double perovskite Sr<sub>2</sub>NdTaO<sub>6</sub>, Mg-on-Nd substitution
functional: r2SCAN with HSE06 band edges
remark: 4f levels left out
transition level above valence band (0/-1): 1.13 eV
transition level below conduction band (0/-1): 4.14 eV

SrLaSbTe (space group R3m), Sr vacancy
functional: hybrid DFT (HSE06)
transition level above valence band (+2/-2): 0.40 eV
transition level below conduction band (+2/-2): 0.51 eV

NaY(PO4)F (space group C2/m), O vacancy, site 4i at 0.24 0 0.99
functional: hybrid DFT (HSE06)
transition level above valence band (+2/0): 3.36 eV
transition level below conduction band (+2/0): 4.16 eV
transition level above valence band (0/-2): 6.79 eV
transition level below conduction band (0/-2): 0.73 eV

rhombohedral CdIn<sub>4</sub>As<sub>4</sub>Se (space group #160), As-on-Se antisite defect
functional: r2SCAN+rVV10 with HSE06 band edges
transition level above valence band (0/-1): 0.04 eV
transition level below conduction band (0/-1): 0.39 eV

HfSiO4 (space group I41/amd), F on O's site next to Y on Hf's site
functional: PBE0
remark: the host may rearrange around F_O–Y_Hf(-2)
transition level above valence band (0/-2): 6.24 eV

orthorhombic HfO<sub>2</sub> (space group #29), defect pair of a Ti-on-Hf substitution and a Zr-on-Hf substitution
functional: PBE0
transition level above valence band (+2/+1): 0.78 eV
transition level above valence band (+1/0): 0.90 eV
transition level above valence band (0/-1): 4.10 eV
transition level above valence band (-1/-2): 5.58 eV

tetragonal SrZrO3 (space group I4/mcm), Zr on Sr's site
functional: hybrid DFT (HSE06)
remark: further charges may be stable; The perfect crystal gains by a distortion that a defect or a carrier set off in another calculation, so it is probably unstable at 0 K, and these numbers are for the undistorted form
transition level above valence band (+2/+1): 4.68 eV
transition level below conduction band (+2/+1): 0.55 eV
transition level above valence band (+1/0): 4.90 eV
transition level below conduction band (+1/0): 0.32 eV

tetragonal Cd<sub>2</sub>TeSe (space group #115), Eu-on-Cd substitution
functional: r2SCAN+rVV10 with HSE06 band edges
transition level above valence band (+1/0): 0.21 eV
transition level below conduction band (+1/0): 1.15 eV

CdGa4Sb4Se (space group R3m), In on Cd's site
functional: r2SCAN+rVV10 with HSE06 band edges
transition level above valence band (+1/0): 0.79 eV
transition level below conduction band (+1/0): 0.01 eV

h-BN, K-on-B substitution
functional: r2SCAN+rVV10 with HSE06 band edges
transition level above valence band (+1/0): 0.51 eV
transition level below conduction band (+1/0): 5.01 eV
transition level above valence band (0/-1): 2.38 eV
transition level below conduction band (0/-1): 3.14 eV
transition level above valence band (-1/-2): 3.83 eV
transition level below conduction band (-1/-2): 1.69 eV

15R-ZnS (space group R3m), Li on Zn's site, site 3a at 0 0 0
functional: r2SCAN with HSE06 band edges
remark: further charges may be stable
transition level above valence band (0/-1): 0.42 eV
transition level below conduction band (0/-1): 3.00 eV
experiment: ZnS (phase not stated): defect level above the valence band = 0.15 eV (for Li, acceptor)

monoclinic Bi<sub>3</sub>In<sub>5</sub>S<sub>12</sub> (space group #12), In self-interstitial
functional: hybrid DFT (HSE06)
transition level above valence band (+3/+1): 1.13 eV
transition level below conduction band (+3/+1): 0.96 eV